Computed values

Within DFT (PBEsol), GaCr12N6 (R-3) is found to have a mean atomic volume of 9.5 Å³/atom.
Within r²SCAN+U, O3-NaCoO2 (10-14) (R-3m) (no spin) is found to have a valence band maximum below the vacuum level of 4.44 eV.
TlBa2TaO6 (Fm-3m) was studied in HSE06 hybrid DFT, where its magnetization M equals 0.00 μB per atom.
Within r²SCAN+U, KFe2SbO6 (0001) (R-3) is found to have a surface formation energy of 0.35 J m⁻².